DFT results

According to DFT-r2SCAN, Y2Th (space group R-3m, No. 166) has an yttrium 4d density of states at the Fermi energy per eV per yttrium atom of 0.90, a thorium 6d density of states at the Fermi energy per eV per thorium atom of 0.79 and a thorium 5f density of states at the Fermi energy per eV per thorium atom of 0.35.